Calculated properties

Task: estimate the PET-OMat-S (machine-learned potential) result for Sr2Zr2Bi3Cl3 [Amm2].
Answer: lowest optical phonon at the zone centre (negative if imaginary) -59.38 cm⁻¹

Task: estimate the DFT (r2SCAN) result for MgCr2S4 [Fd-3m].
Answer: lowest optical phonon at the zone centre (negative if imaginary) 130.2 cm⁻¹

Q: What does AM05 give for lanthanum copper oxysulfide [P4/nmm]?
A: The lowest optical phonon at the zone centre (negative if imaginary) is 71.00 cm⁻¹.

Task: estimate the PET-OMat-S (machine-learned potential) result for α-lithium aluminium oxide [R-3m] (biaxially strained by +0.5% in the (0001) plane).
Answer: lowest optical phonon at the zone centre (negative if imaginary) 222.0 cm⁻¹